Simulation summary

formula & case & functional & remark & log10 of the rate constant in s⁻¹ from the adsorbed state at 100 °C & log10 of the rate constant in s⁻¹ from the adsorbed state at 200 °C & log10 of the rate constant in s⁻¹ from the adsorbed state at 300 °C & log10 of the rate constant in s⁻¹ from the adsorbed state at 400 °C \\
\hline
α-cristobalite SiO2(101) with 4.9 single silanols per nm² & reaction O-VCl3* + H2O + H2O → O-VCl2(OH)* + HCl + H2O (co-reactant's ligand exchange; following O-H* + VCl4 → O-VCl3* + HCl; the grafted V is bonded to one O and one OH of the surface), 1.63 nm² cell & transition-state theory on rev-vdW-DF2//r2SCAN+rVV10 & r2SCAN+rVV10 missed its lab check on barriers; the products lie above the transition state & 3.7 & 5.4 & 6.6 & 7.4 \\